Simulation summary

bare ruthenium(0001), reaction [C2H5S]* + Hf(NMe2)4 → NMe2* + [C2H5S]Hf(NMe2)3 (Hf(NMe2)4 = tetrakis(dimethylamido)hafnium) at a full inhibitor layer of ethanethiol (bound by EtSH → C2H5S* + ½ H2; 6.3 per nm²), less one molecule per cell,, 10 Pa gas pressure, 1.57 nm² cell; transition-state theory on optB88-vdW//r²SCAN+rVV10 (remark: not checked against measurements; from a constrained structure, not a true saddle; the final products' energy is unknown; with estimated vibrations); log10 of the site-normalised net rate (s⁻¹) at 150 °C, parallel reactions not considered -38.5; log10 of the site-normalised net rate (s⁻¹) at 250 °C, parallel reactions not considered -32.5; log10 of the site-normalised net rate (s⁻¹) at 350 °C, parallel reactions not considered -28.3